Formula & System & Theory & Remark & net Rh GPC at 200 °C [atoms/nm²] & net Rh GPC at 300 °C [atoms/nm²] & net Rh GPC at 400 °C [atoms/nm²] \\
\hline
Rh deposition on a Rh(111) substrate by thermal ALD with sequential exposures to Rh(C5H5)(1,3-C4H6) and H$_{2}$ & doses: 10 Pa for 2 s then 100 Pa for 10 s, with 5 s purges & a mean-field microkinetic model on r²SCAN+rVV10//rev-vdW-DF2 (worse than guessing on published processes) & this model missed its lab check; the precursor already loosens a ligand as it lands; the model has no sink for the precursor's carbon, so any that stays limits growth; the slab's lower magnetic state isn't used; self-limited growth & 1.1 & 2.6 & 2.0 \\